First-principles data

titanium tantalum nitride (TiTaN3) (C2/m) by r2SCAN → volumetric mass density 7.72 g cm⁻³, decomposition energy (negative if stable) 99 meV per atom, E_coh 6.78 eV atom⁻¹
arsenic monofluoride (P21) by r2SCAN+rVV10 → volume per atom 18.2 Å³/atom
rubidium lithium titanium sulfide (RbLi3TiS4) (P21/m) by HSEsol → theoretical band-gap energy 3.49 eV
lithium manganese gallium telluride (Li2Mn3Ga2Te8) (P-4) by r2SCAN → compression modulus 27 GPa
CaMgGe2 (Pnma) by r2SCAN → ΔH_f -0.49 eV atom⁻¹
sodium aluminum telluride (NaAlTe2) (I222) by HSE06 → theoretical band-gap energy 2.81 eV
Zn2Au2O3 (I41/amd) by r2SCAN → theoretical band-gap energy 1.29 eV
barium vanadium selenide (BaVSe4) (P21/c) by r2SCAN → theoretical band-gap energy 0.96 eV
Pt2GaSe5F (Pmmn) by r2SCAN+rVV10 → ΔH_f -0.76 eV atom⁻¹
Y5Sb3O14 (Pm) by HSE06 → theoretical smallest direct band-gap energy E_g,dir 4.14 eV, theoretical band gap including spin-orbit coupling 3.76 eV
BiCu4O4 (C2/m) by r2SCAN+rVV10 → volume per atom 13.4 Å³/atom
tungsten gallium silicide (WGaSi) (P222) by r2SCAN → volume per atom 14.2 Å³/atom